DFT results

Ge2 Ru2 Tm1 (I4/mmm)
functional: r²SCAN
absolute value of the nuclear quadrupole coupling constant of germanium: 29.0 MHz
highest Ge NQR frequency: 4.83 MHz

As2 Bi1 Sr5 (I4/mcm)
functional: r2SCAN+rVV10
absolute value of the nuclear quadrupole coupling constant of arsenic: 32.7 MHz
highest As NQR frequency: 16.8 MHz

Ge3 I8 Mn1 (R-3m)
functional: r2SCAN+U+rVV10
absolute value of the nuclear quadrupole coupling constant of germanium: 1.54 MHz
highest Ge NQR frequency: 0.254 MHz

ZrTaFeRu (P4mm)
functional: r²SCAN
absolute value of the nuclear quadrupole coupling constant of ruthenium: 6.89 MHz
highest Ru NQR frequency: 2.07 MHz